DFT results

When a neutral missing silicon atom (VSi) (site 5 of 7) in Si7C (space group C2/m) (supercell size: 32 atoms) is calculated with DFT (PBEsol), the mean outward NN displacement Δr around the defect is -0.528 Å and the maximum change in position of a host atom is 2.066 Å.
We ran r2SCAN meta-GGA on a neutral missing oxygen atom (VO) (4-fold site) in Na4SeSO8 (space group F222) (supercell size: 28 atoms) and found that its mean outward NN displacement Δr around the defect is -0.246 Å and its maximum change in position of a host atom is 0.280 Å.
We ran DFT-LDA on a neutral missing iron atom (VFe) in InFeO3 (space group P63/mmc) (supercell size: 30 atoms) and found that its mean outward NN displacement Δr around the defect is 0.259 Å and its maximum change in position of a host atom is 0.361 Å.
When a neutral nickel antisite on the iron site (NiFe) in FePdNi2 (space group P4/mmm) (supercell size: 32 atoms) is calculated with r2SCAN meta-GGA, the mean outward NN displacement Δr around the defect is 0.001 Å and the maximum change in position of a host atom is 0.010 Å.